Computed values

crystal	case	method	remark	shortest Ti-Ni distance [Å]	shortest Ti-Si distance [Å]	Bader charge of the Ti solute [e]	expansion normal to the boundary, relative to the clean one [Å]
Ti substituting for Ni at the (101) twin boundary in MnP-type NiSi	0.99 solute atoms per nm²	r2SCAN	a lower structure may exist	2.50	2.55	1.45	0.08